Calculated properties

Within r²SCAN+rVV10, a shorted capacitor of wurtzite Al0.67Sc0.33N (0001) between RuO2-ended SrRuO3(001) electrodes (8 cation planes thick, ordered alloy with zigzag chains of the rarer cation, cubic perovskite SrRuO3 strained to fit the film, single domain, at the interface that the polarization points toward) (remark: not checked against measurements; the electrode is strained by up to 6.2%; an electrode reconstructed; an interface reacted) is found to have an areal density of contacts from the film's Sc to the electrode's Sr of 2.4 per nm², a shortest length of contacts from the film's Sc to the electrode's Sr of 3.97 Å and a mean length of contacts from the film's Sc to the electrode's Sr of 4.17 Å.